Simulation summary

Q: What does HSEsol give for cubic Laves phase TiCr2 (-3% (001) biaxial strain)?
A: The softest optical mode frequency at q = 0 (negative if unstable) is 244.5 cm^-1.

Q: What does GGA-PBEsol give for Ba2YTaO6 (C2/m) (remark: doubtful)?
A: The directionally averaged hole effective mass (harmonic mean) is 6.137 m_e.

Q: What does r²SCAN give for tetragonal lanthanum rhodium phosphide LaRhP (I41md) (uniaxial [110] strain of -1.6%)?
A: The mean density of states in a window of roughly ±0.2 eV centred on E_F is 0.508 states/eV per atom, the total energy per atom referenced to zero strain is 1.836 meV/atom and the uniaxial tensile stress (negative in compression) is -1.878 GPa.

Task: estimate the r²SCAN result for orthorhombic SnPb3S3Se (Pmmm).
Answer: average distance between Sn and its 6 nearest neighbours 2.973 Å

Q: What does GGA-PBEsol give for tetragonal Mg3BN3 (P4/mmm)?
A: The softest optical mode frequency at q = 0 (negative if unstable) is 145.4 cm^-1, the orientation-averaged phonon thermal conductivity at room temperature is 16.14 W/(m K), the phonon thermal conductivity perpendicular to the c-axis at room temperature is 18.55 W/(m K), the lattice thermal conductivity κ_L along c at room temperature is 11.32 W/(m K) and the average lattice thermal conductivity of the isotopically pure crystal at room temperature is 16.61 W/(m K).

Task: estimate the PET-MAD-S 1.6 (machine-learned potential) result for rhombohedral ordered TiGa0.5Al1.5 (R-3m).
Answer: softest optical mode frequency at q = 0 (negative if unstable) 85.10 cm^-1

Task: estimate the r2SCAN+SOC result for Mg2Ir2Al (Immm).
Answer: volume 16.9 Å^3/atom

Q: What does PBEsol+DMFT give for cubic Laves phase GdNi2?
A: The maximum long-time d-shell magnetic moment in the paramagnetic phase is 0.055 Bohr magnetons, the largest unscreened (instantaneous) d-shell local moment is 1.024 Bohr magnetons and the quasi-particle mass in units of the bare band mass is 1.248.

Q: What does GGA-PBEsol give for hexagonal titanium selenide TiSe (P-6m2) (remark: without LO-TO splitting)?
A: The ω_max(Γ) is 293 cm^-1.

Task: estimate the GGA-PBEsol result for GaAl2P2As (P3m1).
Answer: softest optical mode frequency at q = 0 (negative if unstable) 66.58 cm^-1, orientation-averaged phonon thermal conductivity at room temperature 39.22 W/(m K), phonon thermal conductivity perpendicular to the c-axis at room temperature 43.91 W/(m K), lattice thermal conductivity κ_L along c at room temperature 29.85 W/(m K) and average lattice thermal conductivity of the isotopically pure crystal at room temperature 39.77 W/(m K)

Task: estimate the GGA-PBEsol result for monoclinic Ag2Hf2NbPO10 (C2).
Answer: volume 14.4 Å^3/atom

Q: What does GGA-PBEsol give for Mg2PdIn (P4/mmm)?
A: The computed electronic band gap is 0.00 eV.